Calculated properties

cubic C (carbon) (Fd3̄m), Bi_C at the (111) intrinsic stacking fault, defect charge 0, associated charge carrier included, high-doping limit by r²SCAN (remark: not checked against measurements) -> E_seg at the site nearest the fault plane, negative for binding -1.202 eV
clean 2×1-reconstructed Si(001) surface, band of the bend of GeH bonded to three Si (2 modes per cell) at the reacting site after the step H2O(g) → OH* + H* (at the two atoms of one dimer (bare Si and bare Ge)), cell area 2.4 nm² by r2SCAN+rVV10 (remark: not checked against measurements; the product may have lower forms) -> IR intensity per cell with the field normal to the surface 0.5 km/mol
atomic H on Al₃Ta(110), Al termination, precovered by 21.5 H per nm², surface cell area 1.4 nm² by r2SCAN+rVV10//rev-vdW-DF2 (remark: the same calculation in rev-vdW-DF2 missed its lab check on clean surfaces; the layer rearranges into a higher form than its reference, and a lower one may exist; the layer is metastable) -> formation energy referenced to gas-phase H₂ 0.27 eV, coverage-induced change in adsorption energy from the clean surface (positive if weaker) 0.22 eV
amorphous In-Ga-Zn oxide (In:Ga:Zn = 1:1:2), O atom (bonded to 1 Ga and 3 Zn; to 2 Ga and 1 Zn without the defect; 2.22 Å from the defect) at an O vacancy with one H 3.7 Å away (charge -1; as H on metal; the missing O was bonded to 2 Ga and 1 Zn; the metals nearest to the vacant site are Zn at 1.4 Å, In at 1.9 Å, Zn at 2.3 Å, Ga at 3.0 Å and Zn at 3.3 Å) by r²SCAN (remark: such values missed their lab check; a learned potential made the glass; metals trap two of the electrons, and in HSE06 such forms are almost never as stable as charge +1) -> electric quadrupole coupling constant C_Q of the O-17 nucleus 3.06 MHz, EFG tensor asymmetry 0.89
bare m-ZrO₂(001) surface, ordered monolayer of the thiol C8H18S (R-SH → RS* + H*, R = octyl, H* on a surface anion), surface density 2.48 molecules per nm², 2 in each cell by rev-vdW-DF2 (remark: this kind of calculation missed its lab check; includes a rearrangement of the surface) -> z_max(molecules) − z_max(uncoated surface), excluding H atoms 5.7 angstrom
H-covered 4H-SiC(11-20), reaction Al(CH3)3(g) + H* → Al(CH3)2* + CH4(g) (exchange with a surface group; the two bonds swap partners) at a surface Si atom, 1.07 nm² cell by transition-state theory on r2SCAN+rVV10 (remark: not checked against measurements) -> log_10 r for barrier crossing from the gas phase (r in s⁻¹ per unoccupied site, p = 1 Torr, T = 1100 °C) -2.8, log_10 r for barrier crossing from the gas phase (r in s⁻¹ per unoccupied site, p = 1 Torr, T = 1350 °C) -2.1, log_10 r for barrier crossing from the gas phase (r in s⁻¹ per unoccupied site, p = 1 Torr, T = 1600 °C) -1.6, log_10 k(1100 °C) for barrier crossing by the adsorbed reactant (k in s⁻¹) 6.4, log_10 k(1350 °C) for barrier crossing by the adsorbed reactant (k in s⁻¹) 7.3, log_10 k(1600 °C) for barrier crossing by the adsorbed reactant (k in s⁻¹) 8.0
the reaction SiI3N(C(CH3)(NCH(CH3)2))(CH(CH3)2)* → iPr-amd* + SiI3* on Co/Si-terminated CoSi2(110), iPr-amd: N,N'-diisopropylacetamidinate by optB88-vdW//rev-vdW-DF2 (remark: not checked against measurements; a lower, chelated state may have been missed) -> ΔEr (each adsorbed species calculated separately) -1.90 eV
amorphous indium gallium oxide with an atomic In:Ga ratio of 1:2, O atom (bonded to 1 In and 2 Ga; 2.99 Å from the defect) at interstitial H (charge -1; as H on metal; nearest metals Ga at 1.5 Å, Ga at 2.8 Å, Ga at 3.0 Å, Ga at 3.3 Å and In at 3.4 Å) by r²SCAN (remark: such values missed their lab check; a learned potential made the glass; usually not the lowest form at this charge) -> electric quadrupole coupling constant C_Q of the O-17 nucleus 5.68 MHz, EFG tensor asymmetry 0.28
clean (0001) surface of cobalt, N atom (in NH2; bonded to 2 H, and to 2 Co of the surface) of the adsorbed product of the step NH3 → NH2* + H* (NH3 dissociates at a bond to H), surface coverage 1.19 nm⁻² by PBEsol ΔSCF on r2SCAN+rVV10 geometries (remark: the product may have lower forms) -> EB(N 1s) (EF = 0, calibrated to one experimental line) 397.82 eV
adsorbed MoCl₅ on Mo(321) with preadsorbed Cl at 7.2 atoms/nm², surface cell area 1.11 nm² by optB88-vdW//rev-vdW-DF2 (remark: the same calculation in rev-vdW-DF2 missed its lab check on clean surfaces; the layer rearranges into a higher form than its reference, and a lower one may exist; an adsorbed state may be short-lived; it may split as it lands) -> coverage-induced change in adsorption energy from the clean surface (positive if weaker) 4.33 eV
amorphous In-Ga-Zn oxide (In:Ga:Zn = 4:1:1), In atom (bonded to 5 O; 2.66 Å from the defect) at an O vacancy (charge +2; the missing O was bonded to 4 In; nearest metals In at 2.0 Å, In at 2.6 Å, In at 2.6 Å, In at 2.7 Å and In at 3.6 Å) by HSE06 on r2SCAN geometries (remark: such values missed their lab check, which had only other elements; a learned potential made the glass; includes a lasting rearrangement of the glass) -> ¹¹⁵In NQCC (C_Q) 121 MHz
[As(C₄H₃O₆)(OH)]− in water, trigonal pyramidal, singlet, ligand bound by 1 alcohol O and 1 carboxyl O, protonated at alcohol O; ligand, in any protonation state: L-tartrate by ωB97M-V/SMD//B3LYP-D4 with no outer waters -> As–O Wiberg bond order to the ligand's alcohol group 0.77, As–O(carboxyl) Wiberg bond index 0.62, WBO(As–OH) 0.89
hexagonal Al₃Ir (P6₃/mmc), Na₃As-type phase, stretched in the [0001] direction under uniaxial stress conditions by r²SCAN -> true tensile stress at 15% strain 26.7 GPa, true tensile stress at 17.5% strain 25.8 GPa
a-HfO₂ (6.7 OH/nm²), Cl atom (bonded to Hf of the surface) of reacted GeCl4 (split into Cl3Ge (on O) and Cl (on Hf)), surface coverage 0.84 nm⁻² by HSE06 ΔSCF on r2SCAN+rVV10 geometries (remark: not checked against measurements; one small patch, and a learned potential made the glass; other products may be lower) -> Cl 2p3/2 binding energy minus that of Cl bonded to Ge in gaseous GeCl₄ -3.73 eV
hexagonal lanthanum oxide, pair made of a Zr dopant on a La site and an O vacancy, charge +2, spin 1/2, on the O site with 4 La at a mean 2.39 Å, about C3v symmetry, nucleus: Zr with 6 O at 2.14 to 2.18 Å, part of the defect, 4.04 Å from the atom with the most spin by HSE06 -> Voronoi spin population of the atom 0.052 electrons, s-orbital spin population in the atom's PAW sphere 0.003 electrons, d-orbital spin population in the atom's PAW sphere 0.027 electrons
ZrF₃ adsorbed on a Si-terminated ZrSi₂(021) slab (axes c < a < b) by rev-vdW-DF2 -> change in zero-point vibrational energy (ZPVE) upon adsorption 0.04 eV, net Bader charge of the adsorbate -0.01 e, work function change upon adsorption at one adsorbate per 0.92 nm² 0.19 eV, top harmonic vibrational frequency of the adsorbed species 636 1/cm
corundum (alumina), Co dopant on an Al site, charge -1, spin 3/2, about C3 symmetry, nucleus: Al with 6 O at 1.81 to 1.99 Å, 3.18 Å from the atom with the most spin, mean of 3 alike by PBEsol on HSE06 geometries -> ²⁷Al quadrupolar coupling constant -3.82 MHz, Voronoi spin population of the atom 0.001 electrons
one Au interstitial in organosilicate glass (SiCOH) with one CH3 per Si, in charge state -1, EF = (E_VBM + E_CBM)/2, averaged over the most favourable site per cell by r2SCAN+rVV10 on r2SCAN geometries (remark: not checked against measurements; the glass is a bond-switching model) -> incorporation energy with respect to bulk Au 3.13 eV, solution energy with a gas-phase Au atom as reference -0.69 eV
(111) face of bare rhodium, ordered monolayer of the phosphonic acid C8H19O3P (R-PO(OH)2 → RPO3* + H2, R = octyl), surface density 4.6 molecules per nm², 2 in each cell by optB88-vdW on rev-vdW-DF2 geometries (remark: not checked against measurements) -> average reaction energy per adsorbate (uncoated surface and gas as reference, negative = favourable) -1.75 eV
amorphous InGaZnO4 of low density (5.24 g/cm³), metal with a share of the trapped electrons at interstitial H (charge -1; with two electrons trapped on metals) by HSE06 on r2SCAN geometries (remark: such values missed their lab check; a learned potential made the glass; some sites may ionize in a larger cell; most sites include a lasting rearrangement of the glass; most sites are probably less stable than at charge +1) -> absolute ⁶⁷Zn C_Q (mean of 5 sites where that metal is Zn) 25.5 MHz, minimum absolute nuclear quadrupole coupling constant C_Q of zinc-67 among 5 sites where that atom is zinc 11.0 MHz, highest absolute value of C_Q(⁶⁷Zn) across 5 Zn-occupied sites 42.3 MHz, 1σ spread in the magnitude of C_Q(⁶⁷Zn) across 5 Zn sites 11.8 MHz
orthorhombic Mo₂C (dimolybdenum carbide) (Pbcn), Mn dopant on a C site by RPBE on r2SCAN geometries (remark: not checked against measurements) -> solution energy of Mn relative to bulk Mn and diamond 4.29 eV
[Sn(C₃H₄N₂)₂(H₂O)₂]2+ cation in aqueous media, distorted seesaw, singlet, ligand bound by 2 ring N, protonated at ring N ×2; ligand, in any protonation state: imidazole by ωB97M-V/SMD//B3LYP-D4 with no outer waters -> ligand ring N–Sn Wiberg bond order 0.49, Wiberg index of the tin–water bond 0.24
cubic NbN (niobium nitride) (Fm3̄m), (110)[11̄0] shear superimposed on a constant hydrostatic tensile stress of 2 GPa, other stress components relaxed, stress and strain relative to the hydrostatic state by r²SCAN (remark: in r2SCAN the structure is unstable, or nearly so, even before it's strained) -> ε⊥ (normal to the slip plane) at shear strain γ = 1.4% 0.0 %, ε⊥ (normal to the slip plane) at shear strain γ = 3.5% 0.3 %, ε⊥ (normal to the slip plane) at shear strain γ = 7% 1.3 %, ε⊥ (normal to the slip plane) at shear strain γ = 10.5% 2.7 %, ε⊥ (normal to the slip plane) at shear strain γ = 14% 4.5 %, ε⊥ (normal to the slip plane) at shear strain γ = 17.5% 6.8 %
amorphous indium gallium oxide with an atomic In:Ga ratio of 3:1, Ga atom (bonded to 5 O; 3.25 Å from the defect) at interstitial H (charge -1; as H on metal; nearest metals In at 1.9 Å, In at 1.9 Å, In at 2.4 Å, In at 3.1 Å and In at 3.2 Å) by HSE06 on r2SCAN geometries (remark: such values missed their lab check; a learned potential made the glass; usually not the lowest form at this charge) -> C_Q (e²qQ/h) of ⁷¹Ga -14.3 MHz
beta-gallium oxide (C2/m), interstitial C, charge +1, spin 1/2, about C1 symmetry, nucleus: Ga with 6 O at 1.93 to 2.08 Å, 3.2 Å from the atom with the most spin by HSE06 (remark: this charge is never the stable one; the isotropic part lacks core polarization) -> A_iso(⁶⁹Ga) 137 MHz, anisotropic part (A∥ − a_iso)/2 of the ⁶⁹Ga hyperfine interaction 4.74 MHz
InAl3As4 (P-43m), Hf on Al's site, an ordered alloy by DD-RSH-CAM (remark: a further charge may be stable; this method missed its lab check) -> maximum stable charge state 1 e, lowest value of q among the stable charge states 0.00 e
otherwise H-covered Si0.25Ge0.75(001)-2×1, strained to the lattice of Si (−3.0%), reaction Cl* + H* → HCl(g) (recombinative desorption) at neighbouring atoms of two dimers in one row (Si-Cl and Si-H), 2.36 nm² cell by HSE06-D3(BJ)//r2SCAN+rVV10 (remark: not checked against measurements; one random arrangement of the alloy) -> E_rxn to fully separated products 3.23 eV
gaseous Zr(OMe)4(NCMe), name: (acetonitrile)tetramethoxozirconium by binary-encounter-Bethe (BEB) theory on Hartree-Fock orbitals with an ωB97M-V threshold (remark: not checked against measurements) -> maximum total electron-impact ionization cross section 27.9 Å², electron energy E_max at peak ionization cross section 84 eV
Ti(N(CH3)2)2Cl2 adsorbed on Al-terminated γ-TiAl(110) precovered with 3.7 N(CH3)2 per nm², surface cell area 1.37 nm² by rev-vdW-DF2 -> longest intra-adsorbate Ti-N bond length 1.88 angstrom, longest intra-adsorbate C-N bond length 1.46 angstrom, longest intra-adsorbate Ti-Cl bond length 2.27 angstrom
Sn_6/ML-MoSe₂ (ML = monolayer), most stable flat-lying geometry by r2SCAN+rVV10 -> shortest Sn-Sn bond length in the cluster 2.82 angstrom, shortest distance to a surface Se atom 3.25 angstrom, Bader charge transfer from the cluster to the support (positive when the cluster loses electrons) 0.40 e, cluster-projected net spin moment, Hirshfeld scheme 1.3 μ_B, cluster–support adhesion energy, E_adh (gas-phase cluster fixed in the adsorbed geometry as reference, positive for binding) 1.24 eV
amorphous In-Ga-Zn oxide (In:Ga:Zn = 3:1:2), O atom (bonded to 1 In, 1 Ga and 1 Zn; to 1 In, 1 Ga and 2 Zn without the defect; 2.85 Å from the defect) at an O vacancy holding one H (charge -1; as H on metal; the missing O was bonded to 1 In and 2 Zn; nearest metals Zn at 1.8 Å, Zn at 2.0 Å, In at 2.1 Å, In at 3.3 Å and Ga at 3.4 Å) by HSE06 on r2SCAN geometries (remark: such values missed their lab check; a learned potential made the glass; it may ionize in a larger cell; metals trap two of the electrons, and in HSE06 such forms are almost never as stable as charge +1) -> electric quadrupole coupling constant C_Q of the O-17 nucleus 4.46 MHz
diamond-cubic germanium, pair made of substitutional Si and interstitial F, at the measured lattice, charge -1, C3v symmetry, local vibrational mode: the highest of 2, mainly a stretch of Si-F by RPBE (remark: the cell may be too small; may depend on the cell's size and k-points) -> harmonic frequency 412 1/cm